First-principles data

1. amorphous InGaZnO4, O atom (of a hydroxyl; neighbours In at 2.15 Å (which has 6 O), In at 2.25 Å (6 O), In at 2.51 Å (6 O); H at 0.991 Å; 0.99 Å from the defect) at interstitial H (charge +1; as a hydroxyl; nearest metals In at 2.5 Å, In at 2.7 Å, Ga at 2.7 Å, Ga at 2.9 Å and In at 3.1 Å): r²SCAN (remark: such values missed their lab check; a learned potential made the glass) quadrupole coupling C_Q of ¹⁷O -4.72 MHz, field-gradient asymmetry η 0.56